First-principles data

| Compound | Symmetry | Method | Result | lab value |
|---|---|---|---|---|
| Ca3Ru | Cmmm | r²SCAN | mass per unit volume 2.51 g/cc; decomposition energy (negative if stable) 124 meV/atom; cohesive energy E_c 3.01 eV/atom; total DOS at the Fermi energy 0.85 per eV per atom | - |
| Tl10Sb9Te20 | I4/m | HSE06 | theoretical energy band gap 0.00 eV | - |
| iron digermanide | P4/mmm | r²SCAN | mass per unit volume 7.28 g/cc; decomposition energy (negative if stable) 179 meV/atom; cohesive energy E_c 4.00 eV/atom; total DOS at the Fermi energy 0.33 per eV per atom | FeGe2 (tetragonal, I4/mcm): density = 7.7 g/cm³ |
| Ba6Ni3ScHfRuO18 | R3m | r²SCAN+U | modulus of rigidity (G) 76 GPa; modulus of elasticity 194 GPa | - |